Simulation summary

Formula	System	Functional	Clamped-ion piezoelectric constant e33 [C/m²]	Internal-strain part of the piezoelectric constant e33 [C/m²]	Clamped-ion elastic constant C33 [GPa]
polar orthorhombic (Pca21) ZrO2	(111) film at +3% biaxial strain, single domain, axis 1 the long one and 3 along the polarization as counted from fluorite	r2SCAN+rVV10	0.62	-2.66	409